formula  symmetry  system  lab value  functional  result
Li(H2SeO3)(HSeO3)  Pc  -  static permittivity 12.9 (298 K, component eps22)  r2SCAN meta-GGA  low-frequency dielectric constant 7.1
Cu2CdSnTeSe3  Cm  at 300 K  -  r2SCAN+rVV10  a-axis lattice thermal conductivity of a single 100 nm grain 2.2 W/mK; lattice thermal conductivity along the b axis within a single 100 nm grain 2.2 W/mK; lattice contribution to the thermal conductivity along c within one grain of size 100 nm 1.8 W/mK